| compound | space group | method | formation energy [eV/atom] | experiment |
|---|---|---|---|---|
| CsPu2Cl7 | Cmmm, orthorhombic | r2SCAN+U | -2.44 | CsPu2Cl7 (phase not stated): formation enthalpy -2399.4 kJ/mol (single crystal, 298.15 K, derived from reaction data) |
| Ta4W3Ru | Pmmm | r2SCAN | -0.23 | - |